formula  system  functional  remark  ¹⁷⁷Hf HFC principal value A_ii (lowest in magnitude) [MHz]  hafnium-177 hyperfine interaction tensor eigenvalue with the middle absolute value [MHz]  ¹⁷⁷Hf HFC principal value A_ii (greatest in magnitude) [MHz]
monoclinic hafnium(IV) oxide  C-F pair (C_O–F_i), charge 0, spin 1/2, on the O site with 3 Hf at a mean 2.08 Å, about C1 symmetry, nucleus: Hf with 7 O at 2.09 to 2.27 Å and 1 C at 2.21 Å, 2.21 Å from the atom with the most spin  HSE  a lower, rearranged state exists; the isotropic part lacks core polarization  -15.1  -16.2  -16.9